First-principles data

HSEsol predicts that a neutral La-on-Ga antisite (4-fold site) in La2Au4Ga3Si [P-4m2] (30-atom cell) has a density of electronic states g(E) within roughly 0.4 eV on either side of the Fermi level of 0.375 states/eV per atom.
r²SCAN predicts that Co3 Cu3 Ti2 [Fmmm, orthorhombic] has a cell volume per atom of 12 Å^3/atom.
LDA gives the (1 1 0) Ca1 Cu2 Ga4 Y1 surface [Amm2, orthorhombic] (3.6 Å film) a density of electronic states g(E) within roughly 0.2 eV on either side of the Fermi level of 0.536 states/eV per atom.
HSE06+D3(BJ) predicts that a Zr substitutional on Bi (Zr_Bi) (site 2 of 2) in Bi3 Se4 [R-3m, rhombohedral] (1 in 12) has a density of electronic states g(E) within roughly 0.4 eV on either side of the Fermi level of 0.411 states/eV per atom.
GGA-PBEsol predicts that a neutral Pt vacancy (next to 4 Cr and 8 Pt) in CrPt6Ga [P4/mmm] (32-atom cell, from the pure elements) has a formation enthalpy of 1.8 eV.
HSE gives Hg substituting for In (6-fold site) in Sr2In [P31m] (1 in 9) (remark: doubtful: it relaxed to a cell whose proportions differ from the given one's by over 8%) a substitution energy E_sub of 0.1 eV.
r²SCAN gives a Bi substitutional on Ru (Bi_Ru) in Ru1 Sn2 [I4/mcm, tetragonal] (25% Bi) a density of electronic states g(E) within roughly 0.4 eV on either side of the Fermi level of 0.429 states/eV per atom.
r2SCAN+D3(BJ) gives Hg4Se3S [Pm] a conduction-band effective mass of 0.33 m0.
MACE-MPA-0 (machine-learned potential) predicts that the (110) surface of La5Ga2 [Ibam] (14.0 Å film) has an E_surf of 0.7 J/m^2.
SevenNet-0+D3(BJ) (machine-learned potential) gives SrZrF6 (strontium hexafluorozirconate) [Fm-3m, cubic] a cell volume per atom of 22 Å^3/atom.
optB86b-vdW gives a neutral In-on-Cu antisite defect (In_Cu) (site 2 of 2) in ordered Cu3In0.5Ga0.5 [P-6m2, hexagonal] (24-atom cell, from the pure elements) (remark: doubtful: it includes the strain energy of another functional's geometry) a formation enthalpy of 1.0 eV.
HSE gives Co1 Hf3 Pd1 Si4 [Cm, monoclinic] a cell volume per atom of 16 Å^3/atom.